Calculated properties

Compound & Symmetry & Case & Method & net magnetic moment μ [μB/atom] \\
\hline
Tl4MnSnF12 & R-3m & P = 6 GPa & vdW-DF-cx & 0.2 \\
RbIn2TiCl6 & R3 & +0.75% biaxial strain parallel to (0001) & r²SCAN & 0.1 \\
O'3-NaNiO2 & - & +0.75% biaxial strain parallel to (001) & LDA+U & 0.2 \\
FePt2Ni & P4/mmm & uniaxial [100] strain of -0.5% & GGA-PBEsol & 1.2 \\